1. Al₂Mn₂P₄Zn (P3m1): r2SCAN+rVV10 magnetic moment 0.00 μB/atom
2. Cs₃Mn₅O₁₂ (Pm): r2SCAN+U (remark: the magnetic order is undecided) magnetic moment 0.00 μB/atom
3. Ba2CdSb2 (Cmc21): DFT (PBE) magnetic moment 0.00 μB/atom
4. BiF₈Sb (P2₁/m): r2SCAN+D4 magnetic moment 0.00 μB/atom
5. CuMnO₅S (C2/m): r2SCAN meta-GGA magnetic moment 0.50 μB/atom
6. Nb₃S₆Sn (P3̄1m): r2SCAN meta-GGA magnetic moment 0.00 μB/atom
7. Cd₂LiMg₂P₃ (P2₁/m): DFT (PBEsol) magnetic moment 0.00 μB/atom
8. magnesium oxide (MgO): DFT (PBE) magnetic moment 0.00 μB/atom
9. Ni₃Sr₂ (P3̄m1): r2SCAN meta-GGA magnetic moment 0.12 μB/atom
10. Zn₂(OH)₄·5H₂O (P1): r2SCAN+rVV10 magnetic moment 0.00 μB/atom
11. FeRhReO6 (P-421m): r2SCAN+rVV10 magnetic moment 0.00 μB/atom
12. H₄OsP₄ (C2/m): r2SCAN meta-GGA magnetic moment 0.00 μB/atom
13. HfMgN₂ (R3̄m): r2SCAN+rVV10 magnetic moment 0.00 μB/atom
14. Bi₂O₄Pb₂Te (I4₁/amd): r2SCAN+rVV10 magnetic moment 0.00 μB/atom
15. AuTeI (P21/c): r2SCAN+D4 magnetic moment 0.00 μB/atom
16. As₈Ba₃Fe₈ (P4/mmm): r2SCAN meta-GGA magnetic moment 0.00 μB/atom